Calculated properties

| formula | case | functional | remark | result |
|---|---|---|---|---|
| Si-terminated fluorite CoSi2(100) with one adsorbed N atom per cell | 113 Å² surface cell | r²SCAN + Boltzmann transport | this method missed its lab check on pure metals; the bare face reconstructs in this cell; includes a change of the whole surface's reconstruction | surface diffuseness 1 − p (0 = fully specular) 0.571; excess resistivity × film thickness per surface, thick-film limit 9.36 μΩ cm nm; effective diffuse-scattering area per defect -7.1 Å²; increase in ρt over the clean surface, normalized to 1 defect per nm² -1.15 μΩ cm nm |
| clean Rh-terminated RhAl(111) surface (CsCl-type structure) | primitive surface cell | PBEsol + Boltzmann transport | the same calculation in r2SCAN missed its lab check on pure metals | surface diffuseness 1 − p (0 = fully specular) 0.515; excess resistivity × film thickness per surface, thick-film limit 14.30 μΩ cm nm; diffuse scattering fraction 1 - p before relaxation (0 for specular scattering) 0.514; thickness-normalised excess resistivity Δρ·d for one surface of a thick film, 100% diffuse scattering 27.78 μΩ cm nm |
| D022 Al3Hf(112) under a thin melt-quenched SiO2 layer | layer of 39 atoms per nm², mean of 2 samples, 116 Å² surface cell | PBEsol + Boltzmann transport | the same calculation in r2SCAN missed its lab check on pure metals; a learned potential made the layer | surface diffuseness 1 − p (0 = fully specular) 0.891; (ρ_film − ρ0)·t/2 for a thick film with two identical surfaces, averaged over current directions 23.55 μΩ cm nm; surface-scattering contribution to the resistivity–thickness product per surface, thick-film limit, current along [11-1] 27.84 μΩ cm nm; surface-scattering contribution to the resistivity–thickness product per surface, thick-film limit, current along [1-10] 19.24 μΩ cm nm |
| fcc Ir(100) roughened by a compact island of about half a monolayer of its own atoms | 118 Å² surface cell | LAK + Boltzmann transport | the same calculation in r2SCAN missed its lab check | surface diffuseness 1 − p (0 = fully specular) 0.787; excess resistivity × film thickness per surface, thick-film limit 5.91 μΩ cm nm |
| fcc Al(111) with 8.1 N atoms per nm², deposited at random and annealed | mean of 2 samples, 111 Å² surface cell | LAK + Boltzmann transport | the same calculation in r2SCAN missed its lab check | surface diffuseness 1 − p (0 = fully specular) 0.850; excess resistivity × film thickness per surface, thick-film limit 8.21 μΩ cm nm |
| F-adsorbed NiSi(010) surface in the MnP structure, 1 F atom per cell | 114 Å² surface cell | LAK + Boltzmann transport | the same calculation in r2SCAN missed its lab check on pure metals | surface diffuseness 1 − p (0 = fully specular) 0.567; (ρ_film − ρ0)·t/2 for a thick film with two identical surfaces, averaged over current directions 12.32 μΩ cm nm; surface-scattering contribution to the resistivity–thickness product per surface, thick-film limit, current along [100] 8.81 μΩ cm nm; surface-scattering contribution to the resistivity–thickness product per surface, thick-film limit, current along [001] 15.85 μΩ cm nm; effective diffuse-scattering area per defect 19.0 Å²; increase in ρt over the clean surface, normalized to 1 defect per nm² 4.14 μΩ cm nm |
| P-3m1 Pt2Al3(01-12) with 8.0 O atoms per nm², deposited at random and annealed | mean of 2 samples, 151 Å² surface cell | r²SCAN + Boltzmann transport | this method missed its lab check on pure metals | surface diffuseness 1 − p (0 = fully specular) 0.858; (ρ_film − ρ0)·t/2 for a thick film with two identical surfaces, averaged over current directions 24.78 μΩ cm nm; surface-scattering contribution to the resistivity–thickness product per surface, thick-film limit, current along [2-1-10] 19.79 μΩ cm nm; surface-scattering contribution to the resistivity–thickness product per surface, thick-film limit, current along [01-1-1] 29.77 μΩ cm nm |
| CsCl-structured RuAl(110) dosed with 8.0 O atoms per nm² at random positions and annealed | mean of 2 samples, 101 Å² surface cell | r²SCAN + Boltzmann transport | this method missed its lab check on pure metals | surface diffuseness 1 − p (0 = fully specular) 0.751; (ρ_film − ρ0)·t/2 for a thick film with two identical surfaces, averaged over current directions 8.19 μΩ cm nm; surface-scattering contribution to the resistivity–thickness product per surface, thick-film limit, current along [001] 4.43 μΩ cm nm; surface-scattering contribution to the resistivity–thickness product per surface, thick-film limit, current along [1-10] 11.94 μΩ cm nm |